Simulation summary

cubic Pt(100) on orthorhombic Ba3P4(110), lattice match 3; r2SCAN+rVV10 with HSE06 band edges (remark: this method failed a lab check: a barrier's change between two metals on one substrate); electron barrier 0.681 eV; hole barrier 0.389 eV
Pt(111) on LaAlO3(10−14) (rhombohedral perovskite structure); r2SCAN+rVV10 with HSE06 band edges; electron barrier 2.44 eV
cubic ZrN(100) on cubic Rb2SnCl6(100); r2SCAN+rVV10 with HSE06 band edges (remark: this method failed a lab check: a barrier's change between two metals on one substrate); electron barrier 0.665 eV; hole barrier 3.11 eV
cubic Pd(100) on orthorhombic K2Se3(010); r2SCAN+rVV10 with HSE06 band edges (remark: this method failed a lab check: a barrier's change between two metals on one substrate); electron barrier 0.147 eV; hole barrier 1.34 eV
cubic Pd(111) on hexagonal WS2(0001); r2SCAN+rVV10 with HSE06 band edges (remark: this method failed a lab check: a barrier's change between two metals on one substrate); electron barrier 0.936 eV; hole barrier 0.568 eV
Ag(111) on Sn-ended SrSnO3(010) (orthorhombic perovskite structure); r2SCAN+rVV10 with HSE06 band edges; electron barrier 1.06 eV
amorphous Ge0.6Sc0.4O1.8 on GaN; r2SCAN with hybrid band edges (remark: a learned potential made the glass; this method failed a lab check: barrier for electrons); electron barrier 1.56 eV
orthorhombic ScSi(010) on rhombohedral Cr2O3(10-11); r2SCAN+rVV10 with HSE06 band edges (remark: this method failed a lab check: a barrier's change between two metals on one substrate); electron barrier 1.92 eV; hole barrier 2.62 eV
Fm-3m TiC(100) on F-43m AgI(110), fit 2; r2SCAN+rVV10 with HSE06 band edges (remark: this method failed a lab check: a barrier's change between two metals on one substrate); electron barrier 1.54 eV; hole barrier 0.735 eV
cubic Pt(100) on cubic RuSe2(100); r2SCAN+rVV10 with HSE06 band edges (remark: this method failed a lab check: a barrier's change between two metals on one substrate); electron barrier 0.0196 eV; hole barrier 1.21 eV
cubic PaN(100) on cubic BAs(110); r2SCAN+rVV10 with HSE06 band edges (remark: this method failed a lab check: a barrier's change between two metals on one substrate); electron barrier 1.56 eV; hole barrier 0.193 eV
cubic Pd(111) on cubic LiAlGe(110); r2SCAN+rVV10 with HSE06 band edges (remark: this method failed a lab check: a barrier's change between two metals on one substrate); electron barrier 0.127 eV; hole barrier 0.198 eV
hexagonal Ti3Se4(10-10) on cubic TiPtGe(110); r2SCAN+rVV10 with HSE06 band edges (remark: this method failed a lab check: a barrier's change between two metals on one substrate); electron barrier 0.965 eV; hole barrier 0.539 eV
CoSi2 in contact with CdZnTe2(110); r2SCAN with HSE06 band edges (remark: this method failed a lab check: a barrier's change between two contacts on one III–V crystal; this method failed a lab check: a barrier's change between two nitrides or other such compounds on Si or Ge); electron barrier 0.469 eV; hole barrier 1.01 eV
tetragonal CoSn2(101) on trigonal MgAl2C2(10-11), lattice match 2; r2SCAN+rVV10 with HSE06 band edges (remark: this method failed a lab check: a barrier's change between two metals on one substrate); electron barrier 1.54 eV; hole barrier 0.983 eV
monolayer BiOI on Au(110); r2SCAN+rVV10 with HSE06 band edges (remark: this method failed a lab check: a barrier's change between two contacts, against spectra); electron barrier -0.365 eV; hole barrier 2.42 eV
Fm-3m ScS(100) on Fm-3m KF(100); r2SCAN+rVV10 with HSE06 band edges (remark: this method failed a lab check: a barrier's change between two metals on one substrate); electron barrier 0.205 eV; hole barrier 8.20 eV
hexagonal WN(0001) on tetragonal KAlF4(102); r2SCAN+rVV10 with HSE06 band edges (remark: this method failed a lab check: a barrier's change between two metals on one substrate); electron barrier 2.94 eV; hole barrier 6.76 eV
single-layer SnSe2 in contact with TaC(100); r2SCAN+rVV10 with HSE06 band edges (remark: the sheet didn't stay whole; this method failed a lab check: a barrier's change between two contacts, against spectra); electron barrier 0.0509 eV; hole barrier 1.38 eV
cubic Cu(100) on cubic MgSe(100); r2SCAN+rVV10 with HSE06 band edges (remark: this method failed a lab check: a barrier's change between two metals on one substrate); electron barrier 0.487 eV; hole barrier 2.05 eV
hexagonal WN(10-10) on orthorhombic MgB7(010); r2SCAN+rVV10 with HSE06 band edges (remark: this method failed a lab check: a barrier's change between two metals on one substrate); electron barrier 0.933 eV; hole barrier 1.22 eV
hexagonal Re(0001) on orthorhombic Sb2Se3(100); r2SCAN+rVV10 with HSE06 band edges (remark: this method failed a lab check: a barrier's change between two metals on one substrate); electron barrier 0.717 eV; hole barrier 0.624 eV
tetragonal Nb4O5(201) on trigonal MgAl2C2(0001); r2SCAN+rVV10 with HSE06 band edges (remark: this method failed a lab check: a barrier's change between two metals on one substrate); electron barrier 1.53 eV; hole barrier 0.992 eV
cubic Cu(100) on rhombohedral NaLuS2(10-14), lattice match 3; r2SCAN+rVV10 with HSE06 band edges (remark: this method failed a lab check: a barrier's change between two metals on one substrate); electron barrier 0.717 eV; hole barrier 2.53 eV
rhombohedral PdCoO2(01-15) on tetragonal BaTiO3(100), lattice match 2; r2SCAN+rVV10 with HSE06 band edges (remark: this method failed a lab check: a barrier's change between two metals on one substrate); electron barrier 1.17 eV; hole barrier 2.11 eV
cubic Ag(111) on tetragonal HfO2(100), lattice match 4; r2SCAN+rVV10 with HSE06 band edges (remark: this method failed a lab check: a barrier's change between two metals on one substrate); electron barrier 2.74 eV; hole barrier 3.57 eV
cubic Ti3AlN(100) on trigonal SrZn2As2(10-11); r2SCAN+rVV10 with HSE06 band edges (remark: this method failed a lab check: a barrier's change between two metals on one substrate); electron barrier 0.425 eV; hole barrier 0.662 eV
orthorhombic NiSi(011) on tetragonal AgGaS2(101); r2SCAN+rVV10 with HSE06 band edges (remark: this method failed a lab check: a barrier's change between two metals on one substrate); electron barrier 0.847 eV; hole barrier 1.42 eV
cubic TiC(100) on cubic MgO(100); r2SCAN+rVV10 with HSE06 band edges (remark: this method failed a lab check: a barrier's change between two metals on one substrate); electron barrier 3.27 eV; hole barrier 3.43 eV
cubic Nb(110) on tetragonal TeO2(101), lattice match 2; r2SCAN+rVV10 with HSE06 band edges (remark: this method failed a lab check: a barrier's change between two metals on one substrate); electron barrier 1.64 eV; hole barrier 2.49 eV
hexagonal Lu(10-10) on cubic RbAu(110); r2SCAN+rVV10 with HSE06 band edges (remark: this method failed a lab check: a barrier's change between two metals on one substrate); electron barrier -0.229 eV; hole barrier 0.410 eV
monolayer phosphorene on 1T-TaS2; r2SCAN+rVV10 with HSE06 band edges (remark: this method failed a lab check: a barrier's change between two contacts, against spectra); electron barrier 1.17 eV; hole barrier 0.343 eV